Simulation summary

* CaCd2Zn3 (Cmmm): r2SCAN volume per atom 19.9 Å³/atom